Q: What does r²SCAN on r²SCAN+rVV10 geometries give for a surface Cu atom (bonded to 9 Cu, and to I of the adsorbate; level with the adsorbate-free surface's top heavy atom; one of 6 alike) beside reacted I2 (split into 2 × I (on Cu)) on bare Cu(111) (coverage 1.14 per nm²) (remark: other products may be lower)?
A: The Bader atomic charge q(Cu) in the electronic ground state is 0.06 e and the final-state partial charge on Cu from Bader analysis, including the charge of the core hole is 0.56 e.